compound  space group  theory  remark  formation energy [eV per atom]
TaNbZn2  P4/mmm, no. 123  TPSS  -  -0.04
V3PtGeSi3  P4mm  hybrid DFT (HSE06)  -  -0.20
GaGe2SbSe5  P3m1, no. 156  hybrid DFT (HSE06)  doubtful: it includes the strain energy of another functional's geometry  -0.25
SrZnSeO5  C2/c, no. 15  hybrid DFT (HSE06)  -  -1.43
Ba3GaO  Pm-3m, no. 221  rMS-RPBEl  -  -1.09
RbYTe2  P-3m1, no. 164  SG4  -  -1.32
BaSF  C2/m, no. 12  DFT (PBEsol)  -  -2.69
Zr2PdSi2  P4/mbm, no. 127  rSCAN  -  -0.97
LaAlH6  Fm-3m, no. 225  DFT (PBEsol)  -  -0.07
CdPb4SSe4  I-4m2, no. 119  hybrid DFT (HSE06)  -  -0.44
Sc3PtGa2Al3  P-62m, no. 189  hybrid DFT (HSE06)  doubtful: it includes the strain energy of another functional's geometry  -0.97
Mg2LaCu2  I4/mmm, no. 139  DFT (PBEsol)  -  -0.11